DFT results

Task: estimate the r²SCAN molecular dynamics result for the recoil ejection of F from the surface of initially bare MgO(100), then modified (O replaced by 2 F: 0.7 per nm²) (kick along the outward normal to the F atom, which has 5 F-Mg bonds to the surface and lies 1.86 Å below the highest atom, 1.41 nm² cell at 0 K) (remark: not checked against measurements).
Answer: estimated final outward KE of ejected F following a recoil of 15.3 eV 0.60 eV

Task: estimate the r²SCAN molecular dynamics result for the recoil ejection of F from the surface of hydroxylated monoclinic HfO2(001), with 7.6 bridging OH per nm², then modified (OH replaced by F: 0.9 per nm²) (momentum imparted along the outward normal to F lying 0.60 Å below the uppermost atom and held to the surface by 2 F-Hf bonds, 1.06 nm² surface cell at 0 K) (remark: not checked against measurements; the fragment may still share charge with the slab where its flight was stopped).
Answer: estimated final outward KE of ejected F following a recoil of 9.518 eV 0.52 eV